Q: What does DFT (r2SCAN) give for Br3ClHgK2 (space group Cm, #8) (remark: doubtful)?
A: The hole conductivity effective mass (directional harmonic mean) is 1.408 m_e.

Q: What does hybrid DFT (HSE06) give for ordered MnAs1.5P2.5 (space group P1, #1)?
A: The hole conductivity effective mass (directional harmonic mean) is 1.352 m_e and the formation energy referenced to the P-1 phases of MnP4 and MnAs4 is 58.80 meV per atom.

Task: estimate the DFT (LDA) result for LiRhSbY (space group F-43m, #216).
Answer: hole conductivity effective mass (directional harmonic mean) 0.322 m_e

Task: estimate the r²SCAN+D3(BJ) result for PtSe2O8 (space group C2/m) (remark: doubtful: two programs disagree under rVV10).
Answer: hole conductivity effective mass (directional harmonic mean) 4.187 m_e

Q: What does DFT (r2SCAN) give for O4ScV (space group Cmcm, #63) (remark: doubtful)?
A: The hole conductivity effective mass (directional harmonic mean) is 2.003 m_e.

Task: estimate the DFT (PBEsol) result for AgCl6CuInTl (space group R3, #146) (remark: doubtful).
Answer: hole conductivity effective mass (directional harmonic mean) 2.072 m_e

Task: estimate the DFT (LDA) result for BrFI2 (space group C2/m, #12) (remark: doubtful).
Answer: hole conductivity effective mass (directional harmonic mean) 1.450 m_e

Q: What does BLYP give for Al3AsNP (space group Imm2, #44) (remark: doubtful)?
A: The hole conductivity effective mass (directional harmonic mean) is 0.309 m_e.

Task: estimate the DFT (r2SCAN) result for AgLaO3 (space group Ama2, #40).
Answer: hole conductivity effective mass (directional harmonic mean) 2.234 m_e

Q: What does DFT (r2SCAN) give for InGa3AlSb5 (space group Imm2)?
A: The hole conductivity effective mass (directional harmonic mean) is 0.077 m_e.

Q: What does AM05 give for Al2MgO6Ti (space group R3, #146)?
A: The hole conductivity effective mass (directional harmonic mean) is 1.838 m_e.

Task: estimate the MGGAC result for KMg4Sb3 (space group P4/mmm).
Answer: hole conductivity effective mass (directional harmonic mean) 0.536 m_e